HISS+SOC run on ordered SnS0.6Te0.4 in C2/m (remark: doubtful: so small a gap may close between the k-points) finished: calculated band gap = 0.0 eV
SG4 run on Cu1 Hf1 Ni1 Si2 in I-4m2 finished: volume = 14 Å³/atom